{"formula": "reaction Ru(dmpd)2* + O* → Ru(dmpd)* + CH3C(CH2)CHC(CH3)CH2O* on Ru(0001)", "case": "dmpd: 2,4-dimethylpentadienyl", "xc": "harmonic transition-state theory on RPBE//rev-vdW-DF2", "remark": "only an estimate, as no saddle converged", "base-10 logarithm of the per-site forward rate constant in s⁻¹ at 200 °C and unit coverages": -4.7, "base-10 logarithm of the per-site forward rate constant in s⁻¹ at 300 °C and unit coverages": -1.4, "base-10 logarithm of the per-site forward rate constant in s⁻¹ at 400 °C and unit coverages": 1.0, "lg(k_rev/s⁻¹) at 300 °C, site-normalised, unit coverages": -9.6}